DFT results

| compound | space group | case | functional | remark | result |
|---|---|---|---|---|---|
| bare Ir(111) | - | ordered monolayer of the thiol C11H22S (R-SH → RS* + ½ H2, R = undec-10-enyl) | rev-vdW-DF2 | this kind of calculation missed its lab check | surface coverage that minimizes the energy per molecule (out of 3.93, 4.49 and 5.24) 3.93 molecules/nm² |
| a-In-Zn-O (cation ratio In:Zn = 1:5) | - | In atom (bonded to 6 O at 2.17 to 2.29 Å), pristine, quenched model 4 | r²SCAN with semicore states | such values missed their lab check, which had only other elements; a learned potential made the glass | ¹¹⁵In NQCC (C_Q) 133 MHz |
| Si3N4/GaN system (polar GaN orientations) | - | N atom (bonded to 2 Si at 1.67 to 1.74 Å and 1 Ga at 1.97 Å; 2.7 Å from the defect's centre; 1.2 Å into the amorphous Si3N4 from the interface at the Ga face (0001) of GaN) at an N vacancy (charge +1; 3.4 Å into the amorphous Si3N4 from the interface at the Ga face (0001) of GaN) in a stack | r²SCAN ΔSCF on HSE06 geometries | atoms' shifts narrowly missed their lab check; one small model of the interface | N 1s core-level shift relative to the same atom in the defect-free structure 0.91 eV |
| amorphous 3:1:1 indium-gallium-zinc oxide | - | 14 Ga atoms, pristine, quenched model 7 | r²SCAN with semicore states | such values missed their lab check; a learned potential made the glass | overall mean magnitude of the ⁷¹Ga NMR quadrupolar coupling C_Q 19.9 MHz; ⁷¹Ga QCC C_Q (mean magnitude over the 6 atoms with oxygen coordination number 4) 20.7 MHz; ⁷¹Ga QCC C_Q (mean magnitude over the 8 atoms with oxygen coordination number 5) 19.3 MHz |
| the reaction NiCp(NO)* → Ni(cyclo[CCHCHCHCH])(NO)* + H* on Ni/Si-terminated NiSi(111) precovered with 5.2 CH3 per nm² | - | 1.16 nm² cell | harmonic transition-state theory on RPBE//rev-vdW-DF2 | the layer rearranges into a higher form than its reference, and a lower one may exist; an adsorbed state may be short-lived; the barrier may be too high, as the path starts above the reactants' lowest state; may be too fast, as any rise to the separated fragments isn't counted; the reactant is unbound in this method, so this means little | log₁₀ of the forward rate constant kf (s⁻¹) at 200 °C -4.6; log₁₀ of the forward rate constant kf (s⁻¹) at 300 °C -1.5; log₁₀ of the forward rate constant kf (s⁻¹) at 400 °C 0.6 |
| a-In-Ga-O (cation ratio In:Ga = 2:1) | - | H atom (neighbours Ga at 1.57 Å (which has 3 O), In at 2.28 Å (5 O); nearest O at 2.60 and 2.72 Å) at an O vacancy holding one H (charge -1; as H on metal; the missing O was bonded to 2 In and 2 Ga; nearest metals In at 1.9 Å, Ga at 1.9 Å, Ga at 2.1 Å, In at 2.6 Å and Ga at 3.5 Å) | r2SCAN | such values missed their lab check, which had only other elements; a learned potential made the glass; metals trap two of the electrons, and in HSE06 such forms are almost never as stable as charge +1 | ²H quadrupole coupling constant C_Q 0.080 MHz; quadrupole asymmetry parameter η 0.12 |
| InGaZnO4 in the amorphous phase | - | O atom (bonded to 2 Ga and 1 Zn; 3.21 Å from the defect) at an O vacancy with one H 2.1 Å away (charge -1; as H on metal; the missing O was bonded to 1 Ga and 2 Zn; the metals nearest to the vacant site are Zn at 1.4 Å, Ga at 1.6 Å, Zn at 2.8 Å, Zn at 3.4 Å and Zn at 3.6 Å) | HSE06 on r²SCAN geometries | such values missed their lab check; a learned potential made the glass; metals trap two of the electrons, and in HSE06 such forms are almost never as stable as charge +1; the sign means little, as η is near 1 | electric quadrupole coupling constant C_Q of the O-17 nucleus -3.08 MHz |
| amorphous 1:4:1 indium-gallium-zinc oxide | - | Ga atom (neighbours O at 1.84, 1.86 and 1.94 Å; H at 1.58 Å; nearest metal Ga at 3.09 Å; 1.58 Å from the defect) at an O vacancy holding one H (charge +1; as H on metal; the missing O was bonded to 2 Ga and 1 Zn; nearest metals Ga at 1.7 Å, Ga at 2.2 Å, Zn at 2.7 Å, Ga at 2.9 Å and Ga at 3.5 Å) | r2SCAN | such values missed their lab check; a learned potential made the glass; the sign means little, as η is near 1 | C_Q(⁷¹Ga) -21.0 MHz; quadrupole asymmetry parameter η 0.94 |
| α-quartz GeO2 | P3121 | Al on Ge's site next to P on Ge's site, charge +1, spin 1/2, about C1 symmetry, nucleus: Ge with 4 O at 1.72 to 1.83 Å, 1.83 Å from the atom with the most spin | r²SCAN on HSE06 geometries | HSE06, which gave the structure, may spread the hole too far | ⁷³Ge NQCC (eQV_zz/h) -36.7 MHz; atomic spin population (Voronoi partitioning) -0.009 electrons |
| (101) surface of α-cristobalite SiO2 with a single-silanol density of 4.9 nm⁻² | - | etch step (*O)3SiF + HF(g) → (*O)2SiF2 + *OH (HF breaking the Si-O back bond; biaxially strained by +2%), 1.70 nm² supercell | HSE06-D3(BJ)//r²SCAN+rVV10 | not checked against measurements | adsorption energy E_ads before reaction (negative = exothermic) -0.71 eV; energy of the product state with respect to the non-interacting reactants -0.03 eV; energy change on forming the product from the separated reactants at the most favourable site identified -0.29 eV |
| clean Y2O3(111), bixbyite (D5_3) structure | - | reaction YCl3(TMEDA)* + 3 H* (on O) → Y vacancy holding 3 H + YCl3(TMEDA)(g) (TMEDA = tetramethylethylenediamine) at a top Y atom (originally bonded to 5 O), surface unit cell of 1.94 nm² | HSE06-D3(BJ)//r²SCAN+rVV10 | not checked against measurements; a state may be metastable | E_des of the etch product 6.29 eV |
| wurtzite AlN | P63mc | Ga on Al's site next to a vacancy of N, net spin 0 μB at charge +1 and 1 μB at charge 0 | r2SCAN | such barriers missed their lab check, and real ones can be far lower | Marcus barrier height for electron trapping at the defect with charge +1 0.13 eV; Marcus-theory energy barrier to hole capture, initial charge 0 1.98 eV |